vdW-DF3-opt2 gives the vanadium molybdenum silicide VMo$_{4}$Si$_{3}$ (I4/mcm, No. 140) (remark: doubtful: it includes the strain energy of another functional's geometry) a ΔH$_{f}$ of -0.5 eV per atom.
r²SCAN gives a neutral N self-interstitial in NbN (niobium mononitride) (P$\bar{6}$2m, No. 189) (N-rich limit, 36-atom supercell) an energy of formation of 1.0 eV.
r²SCAN predicts that LaCN$_{2}$F (Cmcm, No. 63) has a calculated max. energy gap near E$_{F}$ of 3.125 eV and a calculated ε(lowest unoccupied) − ε(highest occupied) of 3.125 eV.
HSE06 gives C1b MnRhSb an electronic density of states near the Fermi level (within about 0.2 eV) of 0.488 states/eV per atom, a spin polarisation near the Fermi level of -4.80 % and a largest local magnetic moment (spin contribution) of 4.312 Bohr magnetons.
PET-OMat-S (machine-learned potential) gives SrFe2NAs (Cmcm) (remark: without LO-TO splitting) a highest-frequency Γ mode without LO–TO splitting of 771 cm⁻¹.
r²SCAN gives the barium palladium tin antimonide BaPd$_{2}$SnSb (P4/nmm, No. 129) (remark: doubtful) an electronic density of states near the Fermi level (within about 0.2 eV) of 0.463 states/eV per atom.
r²SCAN predicts that the strontium indium aluminum sulfide SrInAlS$_{4}$ (P4/nbm, No. 125) has a ΔH$_{f}$ of -1.5 eV per atom.
r²SCAN gives a neutral Nb vacancy (site 1 of 4) in TaNb$_{2}$CN$_{2}$ (P3m1, No. 156) (supercell size: 48 atoms) an avg. 1NN radial relaxation around the defect (+ outward, − inward) of 0.049 Å and a maximum host-atom displacement of 0.080 Å.
rMS-RPBEl predicts that a sheet of TaWS3Se (Cm) (2 layers) (remark: doubtful) has a vacuum work function of 5.7 eV.
PBEsol predicts that a (010)-oriented surface of cesium lead arsenide CsPbAs (R3m, No. 160) (19.6 Å thick layer) has an ionization potential of 2.9 eV.
r²SCAN gives Si at the Ge position in Zn$_{2}$GeO$_{4}$ (zinc orthogermanate) (I4$_{1}$/amd, No. 141) (substitution level 1/4) a substitution energy of -3.2 eV.
r²SCAN predicts that neutral antisite Sc on the Au sublattice in Sc$_{2}$PdAu intermetallic (P4/mmm, No. 123) (32-atom host supercell, chemical potentials taken from the elemental phases) has an energy of formation of 2.0 eV.
PBEsol predicts that the silver copper fluoride Ag$_{2}$Cu$_{3}$F$_{8}$ (C2/m, No. 12) has a calculated band gap E$_{g}$ of 0.0 eV.
HSE06+D3 gives a freestanding sheet of Li$_{2}$H$_{6}$PtO$_{6}$ (P$\bar{3}$, No. 147) (2-layer-thick film) a vertical distance between the top and bottom atoms of 8.164 Å and a mean interlayer d-spacing of 4.519 Å.
PBEsol predicts that Y3NiAl3 (P-1) has a lattice parameter a of 3.642 Å, a b lattice parameter of 5.962 Å and a c-axis length of 14.75 Å.
PET-MAD-S 1.6 (machine-learned potential) predicts that Sc$_{2}$Rh$_{4}$ZnCd intermetallic (P4/mmm, No. 123) has a V/N of 15 Å³ per atom.
vdW-DF-cx predicts that In$_{2}$HfCl$_{2}$Br$_{4}$ (C2/m, No. 12) has a calculated minimum direct band gap of 2.990 eV.
r²SCAN predicts that a (110)-oriented surface of V$_{3}$S$_{4}$ (trivanadium tetrasulfide) (C2/m, No. 12) (15.3 Å thick layer) (remark: not the ground state; doubtful) has a vacuum work function of 5.0 eV.
EAM (force field) gives Ta$_{2}$WMo$_{8}$ intermetallic (C2/m, No. 12) a minimum optical phonon frequency ω$_{min}$ at the Γ point (imaginary modes negative) of 99.77 cm⁻¹.
r²SCAN gives Fe$_{2}$Ni$_{5}$ intermetallic (C2/m, No. 12) a calculated band gap E$_{g}$ of 0.0 eV.
EV93 gives the cerium rhodium germanide CeRh$_{2}$Ge$_{2}$ (I4/mmm, No. 139) an electronic density of states near the Fermi level (within about 0.2 eV) of 1.223 states/eV per atom.
HSE06 gives a (100)-oriented surface of LuZnSn$_{2}$ intermetallic (P4/nmm, No. 129) (4.3 Å thick layer) (remark: doubtful) an electronic density of states near the Fermi level (within about 0.2 eV) of 0.396 states/eV per atom.
PET-OMat-S (machine-learned potential) gives Sc$_{2}$Ni$_{3}$Zn intermetallic (P6$_{3}$/mmc, No. 194) a c$_{44}$ of 27.37 GPa, a VRH Poisson's ratio of 0.335, a longitudinal sound velocity v$_{l}$ (polycrystalline) of 5.400 km s⁻¹, a transverse wave speed c$_{T}$ in a polycrystalline solid of 2.688 km s⁻¹ and a θ$_{D}$ from the mean sound velocity of 369.4 K.
PBEsol predicts that Na at the Ca position in a sheet of CaFAt (substitution level 1/8) has a calculated max. energy gap near E$_{F}$ of 3.013 eV and a calculated ε(lowest unoccupied) − ε(highest occupied) of 0.000 eV.
LDA predicts that a neutral Ga vacancy (site 1 of 4) in Ga4BAs5 (R3m) (40-atom cell) has a calculated ε(lowest unoccupied) − ε(highest occupied) of 0.000 eV.
HSEsol+SOC predicts that the (101) surface of BaZnTiSe4 (P4/nbm) (9.6 Å film) has an ionization potential of 5.7 eV.
PBEsol gives Pb at the In position in La$_{3}$RuIn intermetallic (R3c, No. 161) (substitution level 1/6) a substitution energy of -0.3 eV.
r²SCAN predicts that the (001) surface of Ba2SnBi2 (Immm) (5.1 Å film) has a calculated band gap E$_{g}$ of 0.0 eV.
MEAM (force field) gives CrMn$_{2}$Ni intermetallic (Fm$\bar{3}$m, No. 225) a minimum optical phonon frequency ω$_{min}$ at the Γ point (imaginary modes negative) of 160.2 cm⁻¹.
r2SCAN+SOC predicts that YPtZnAl$_{2}$ intermetallic (I4mm, No. 107) has an electronic density of states near the Fermi level (within about 0.2 eV) of 0.456 states/eV per atom.
PBEsol gives a (110)-oriented surface of TlPS$_{3}$ (Immm, No. 71) (5.1 Å thick layer) a surface energy σ of 0.1 J/m^2.
AM05 predicts that Fe at the Ag position in L1₂-ordered Pt$_{3}$Ag (substitution level 1/8) has an electronic density of states near the Fermi level (within about 0.4 eV) of 0.915 states/eV per atom, a spin polarisation near the Fermi level of -5.89 %, a net spin magnetisation per cell of 4.059 Bohr magnetons and a largest local magnetic moment (spin contribution) of 3.226 Bohr magnetons.